First-principles data

* the reaction CH2OH* → HCHO* + H* on Ni/Si-terminated NiSi(010) (axes b < a < c): harmonic transition-state theory on r²SCAN+rVV10//rev-vdW-DF2 (remark: the same calculation in rev-vdW-DF2 missed its lab check on barriers) log10 of the forward rate constant in s⁻¹ at 200 °C 10.6, log10 of the forward rate constant in s⁻¹ at 300 °C 11.1, log10 of the forward rate constant in s⁻¹ at 400 °C 11.4, log₁₀(k_−1/s⁻¹), reverse step, per site with θ = 1 for each reacting adsorbate, T = 300 °C 1.5
* Al/Ni-terminated NiAl(110) with N in a subsurface interstitial position, N in its lowest-energy position at 2.15–4.3 Å depth, 1.4 atoms nm⁻²: RPBE on rescaled rev-vdW-DF2 geometries (remark: the same calculation in rev-vdW-DF2 missed its lab check on pure metals) E_abs = E(host + N) − E(host) − [E(NH₃, gas) − 3/2 E(H₂, gas)] 2.54 eV, energy with respect to surface-adsorbed N 1.58 eV
* Mo(100) with one Mo atom 3.0 Å below the surface replaced by Ti: rev-vdW-DF2 h_Ti above the clean-surface top atomic plane -3.03 Å, Ti offset from the lattice site 0.01 Å, Ti–Mo NN distance 2.73 Å, Bader effective charge of Ti 1.07 e, maximum host-atom displacement 0.03 Å
* Ruddlesden-Popper Sr5Ti4O13, (001) film at +1% biaxial strain, space group Cmc21: PBEsol (remark: not checked against measurements; its symmetry isn't settled) strain energy relative to the unstrained cell 39.3 meV per formula unit, average biaxial stress (+ tensile, − compressive) 2.1 GPa